Computed values

pristine Cu(111), (cyclopentadienyl)tris(dimethylamido)hafnium adsorbed on a full inhibitor layer of 3-hexyne (bound by hexyne → C6H9* + ½ H2; 2.7 per nm²), surface cell area 1.48 nm², p = 10 Pa; transition-state theory on r2SCAN+rVV10 (remark: not checked against measurements; the inhibitors move aside, over an unknown barrier; with estimated vibrations); log10 of the equilibrium fractional coverage by the intact molecule at 250 °C, ignoring reactions: -7.9
a free-standing (101) film of 5 cation layers cut from tetragonal (P42/nmc) Hf0.5Zr0.5O2, indexed on a 3.6 × 3.6 × 5.2 Å cell, Hf and Zr in alternate planes, with 2 H2O taken up on each face per 45 Å² cell; r2SCAN+rVV10 (remark: not checked against measurements; it may have no barrier to the lower form; sensitive to the arrangement of H; only metastable); cation interlayer distance d_1,2, counted from the higher-vacuum-level face: 2.952 Å; cation interlayer distance d_2,3, counted from the higher-vacuum-level face: 2.956 Å; cation interlayer distance d_3,4, counted from the higher-vacuum-level face: 2.968 Å; cation interlayer distance d_4,5, counted from the higher-vacuum-level face: 3.028 Å
B-Nb2O5 [C2/c], interstitial Zn; r²SCAN; Q_Bader(Zn), q = +2: 1.38 e
pristine W(110), MoOCl4 adsorbed on a full inhibitor layer of acetylacetone (enol) (bound by Hacac → C5H7O2* + ½ H2; 2.7 per nm²), less one molecule per cell,, in-plane cell area 1.48 nm²; transition-state theory on optB88-vdW//r2SCAN+rVV10 (remark: not checked against measurements; with estimated vibrations); activation energy of non-dissociative desorption at 400 °C (Arrhenius): 5.29 eV; log10 of the molecular desorption rate constant in s⁻¹ at 250 °C: -33.1; log10 of the molecular desorption rate constant in s⁻¹ at 400 °C: -21.7; log10 of the molecular desorption rate constant in s⁻¹ at 550 °C: -14.5
β-Si3N4(0001) with 6.0 NH2 and 6.0 NH per nm², O atom (in CH3O3S, which has no bond to the surface; bonded to S; accepting an H bond from N; one of 3 alike) of reacted MeSO3H (split into CH3O3S (with no bond to the surface) and H (on N)), coverage 0.67 per nm²; PBEsol ΔSCF on r2SCAN+rVV10 geometries (remark: its lab check passed, but had no case like this; other products may be lower); O 1s binding energy (referenced to the vacuum level of the adsorbate-free surface, calibrated to one measured line): 535.39 eV
monoclinic (P21/c) Hf0.5Zr0.5O2 with Al on 6.25% of the cation sites, Ga on 6.25% of the cation sites and compensating vacancies on 3.12% of the O sites, stress-free, one quasi-random Hf14Zr14Al2Ga2O62 cell; r²SCAN (remark: not checked against measurements; the polar phase is strongly distorted); energy relative to the polar orthorhombic Pca2_1 phase: -51.1 meV per formula unit
adsorbed tin cluster of 4 atoms on single-layer WSe2, lowest-energy isomer identified, without surface reaction; GGA-PBEsol (remark: the same calculation in r2SCAN+rVV10 missed its lab check; the flat form isn't level); energy gain per atom on clustering of isolated adatoms (positive if clustering is favorable): 1.65 eV; ΔE for detaching one adatom to infinite separation on the surface: 2.55 eV; splitting energy into 2-atom + 2-atom adsorbed clusters: 2.65 eV
aqueous Ge-Si scission with F⁻ as the etching species (GeF3-SiH3 cluster for SiGe), associative attack at 1 molar etchant, with 3 more water molecules included explicitly; ωB97M-V/C-PCM//B3LYP-D4 (remark: this method missed its lab check; no saddle was found, so a constrained structure stands in for it; in ωB97M-V/SMD it lies below a neighboring minimum, so is no barrier from that side); Gibbs energy of activation Δ‡G for TS1 measured from the isolated reactants (formation of the Ge-F bond, 25 °C): 40.6 kJ/mol
ZrO2(-111) (monoclinic, fluorinated surface, 18.0 F/nm²), ligand transfer F* + Hhfac → hfac* + HF, which hands hfac to a top Zr atom (originally bonded to 5 F and 3 O), 1.33 nm² slab cell; HSE06-D3(BJ)//r2SCAN+rVV10 (remark: not checked against measurements; the starting site has a lower form; the surface is metastable, as it has a lower form); reactant adsorption energy before reaction (negative means binding): -0.67 eV; reaction energy at infinite separation of both reactants and products: -0.14 eV; energy of the adsorbed product state with respect to the separated reactants: 0.42 eV
H2O adsorbed on bare zinc-blende ZnS(110), coverage 0.82 × 10¹⁴ cm⁻², molecular state; rev-vdW-DF2//r2SCAN+rVV10 (remark: the same calculation in r2SCAN+rVV10 missed its lab check); E_ads (negative for stable adsorption): -0.84 eV
cubic BN [F-43m], (111) coherent twin boundary, rotation twin, +2% biaxial in-plane strain (tension positive), recurring with a period of 36 Å; HSE06 on r2SCAN geometries (remark: not checked against measurements; a shift away from the gap comes only from the repetition); calculated band-gap shrinkage: -0.062 eV; valence band maximum relative to that of the perfect crystal: -0.005 eV; E_CBM − E_CBM(perfect crystal): 0.056 eV
gaseous TiCl2I, name: dichloroiodotitanium; ωB97M-V//ωB97X-D3(BJ) (remark: not checked against measurements; unsure, as CCSD(T) disagrees); adiabatic ionization energy: 8.97 eV
wurtzite ZnO [P63mc], Y on Zn's site, charge +1; GGA-PBEsol; Y self-force constant along the softest principal axis: 15.4 eV/Å²; intermediate principal on-site spring constant k_mid of yttrium: 19.4 eV/Å²; maximum principal value of the onsite force-constant tensor Φ_ii of the yttrium atom: 19.5 eV/Å²
amorphous HfO2 with 6.7 OH per nm², MoOCl4 adsorbed, 1.19 nm² cell; r2SCAN+rVV10 (remark: not checked against measurements; includes a rearrangement of the surface; one patch of a glass that a learned potential made); E_ads of the molecule (negative = bound): -2.16 eV
NiSi [Pnma], free-standing 0.67 nm thick (010) film, 4 atomic layers, with 3.5 N atoms/nm² adsorbed in an ordered layer on the top face, 300 K, current along [100]; RPBE on rescaled r2SCAN geometries (remark: not checked against measurements); conductance per unit width in the ballistic limit: 3.69 G₀/nm; Sharvin conductance per unit cross section G_Sh/A: 0.422 ×10¹⁵ S/m²; ballistic G/A as a fraction of the bulk value: 0.662; fraction of bulk conductivity at the same constant scattering time: 0.358; ballistic conductance normalized to the clean-film value in the same crystallographic direction: 0.646
InAs (F-43m) at 6.25% Si occupancy of the As site (1.1×10²¹ Si atoms per cm³), without spin-orbit coupling, r2SCAN+rVV10 cell size and shape kept as before doping, periodically spaced neutral dopants; TASK on r2SCAN geometries (remark: not checked against measurements); no. of itinerant holes per dopant atom: 1